DFT results

## amorphous phase of InGaZnO4 (270 K/ps quench), H atom (neighbours Ga at 1.57 Å (which has 3 O); nearest O at 2.66 and 2.68 Å) at an O vacancy holding one H (charge -1; as H on metal; the missing O was bonded to 2 In, 1 Ga and 1 Zn; nearest metals In at 1.9 Å, Ga at 1.9 Å, Zn at 2.0 Å, In at 2.7 Å and Ga at 3.6 Å)
LAK on r2SCAN geometries results
remark: such values missed their lab check, which had only other elements; a learned potential made the glass; it may ionize in a larger cell; metals trap two of the electrons, and in HSE06 such forms are almost never as stable as charge +1
quadrupole coupling C_Q of ²H: 0.075 MHz
field-gradient asymmetry η: 0.06